When the Bi(Hg) defect in ordered Cd0.75Hg0.25S0.5Te0.5 (Amm2, No. 38) (1 in every 4 substituted) is calculated with MS-PBEl, the theoretical widest gap near the Fermi level is 0.767 eV and the theoretical gap between filled and empty levels is 0.000 eV. When GeGa4Se7 (Pc, No. 7) is calculated with r2SCANh, the theoretical widest gap near the Fermi level is 2.612 eV and the theoretical gap between filled and empty levels is 2.612 eV. We ran HSE06 on the Pb(Mg) defect in Mg2C3 (C2/m, No. 12) (dopant: Pb, 6.25%) and found that its theoretical widest gap near the Fermi level is 1.803 eV and its theoretical gap between filled and empty levels is 1.803 eV. When the neutral Te(Ge) defect in ordered CaSn0.5Ge0.5Te2 (P2/m, No. 10) (32 atoms per supercell) is calculated with HSE06, the theoretical widest gap near the Fermi level is 0.933 eV and the theoretical gap between filled and empty levels is 0.933 eV. When the O(F) defect (site 4 of 6) in InCrBF6 (P1, No. 1) (dopant: O, 16.7%) is calculated with DD-RSH-CAM, the theoretical widest gap near the Fermi level is 3.971 eV, the theoretical gap between filled and empty levels is 3.971 eV, the net spin moment of the cell is 3 μB and the largest spin moment on one atom is 3.278 μB. We ran HSE06+SOC on the N(O) defect in MgHOF (Pnma, No. 62) (1 in every 8 substituted) and found that its theoretical widest gap near the Fermi level is 2.895 eV, its theoretical gap between filled and empty levels is 2.895 eV, its net spin moment of the cell is 1 μB, its largest spin moment on one atom is 0.588 μB and its largest orbital moment on one atom, in size is 0.004 μB. In the lab, La2SiO5 (P21/c) shows an optical gap of 4.94 eV (undoped, indirect-allowed Tauc plot, diffuse reflectance). We ran r2SCAN+D3(BJ)-ATM on monoclinic La2SiO5 and found that its theoretical widest gap near the Fermi level is 5.114 eV and its theoretical gap between filled and empty levels is 5.114 eV. We ran revPBE0 on the Mn(Ru) defect in Mg2RuH4 (Cmcm, No. 63) (1 in every 8 substituted) and found that its theoretical widest gap near the Fermi level is 2.381 eV, its theoretical gap between filled and empty levels is 2.381 eV, its net spin moment of the cell is 1 μB and its largest spin moment on one atom is 0.936 μB. We ran HISS on CaInGaF6 (P312, No. 149) and found that its theoretical widest gap near the Fermi level is 5.439 eV and its theoretical gap between filled and empty levels is 5.439 eV. When the neutral Te(Cl) defect in SbTeCl (P3m1, No. 156) (27 atoms per supercell) is calculated with vdW-DF-C09 (remark: doubtful: the moment doesn't fit the electron count, so bands are partly filled on this k-mesh), the theoretical widest gap near the Fermi level is 0.450 eV and the theoretical gap between filled and empty levels is 0.000 eV. When the neutral Se(i) defect in Ga6Se5S (P3m1, No. 156) (36 atoms per supercell) is calculated with PBE0, the theoretical widest gap near the Fermi level is 2.516 eV and the theoretical gap between filled and empty levels is 2.516 eV. We ran optB88-vdW on ordered Hf0.2Zr0.8Se2 (C2/m, No. 12) and found that its theoretical widest gap near the Fermi level is 0.334 eV and its theoretical gap between filled and empty levels is 0.334 eV.